DFT results

[rev-vdW-DF2] Rh–(cyclic CH2CHCHCHCHCH) fragment on the Rh(100) surface (remark: a bond is so stretched that an adsorbate may be little more than its pieces): shortest bond from adsorbate Rh to surface Rh = 2.50 Å, shortest bond from adsorbate C to surface Rh = 2.12 Å, longest C-C bond length within the adsorbate = 1.52 Å
[rev-vdW-DF2] RhF6 on Al/Rh-terminated RhAl(110) with 5.9 preadsorbed CH3 per nm², supercell area of 1.01 nm² (remark: a pose with a barely broken bond is lower; an adsorbed state may be short-lived; it may split as it lands): shortest bond from adsorbate Rh to surface Rh = 2.95 Å, shortest bond from adsorbate F to surface Al = 1.77 Å, longest Rh-F bond length within the adsorbate = 2.31 Å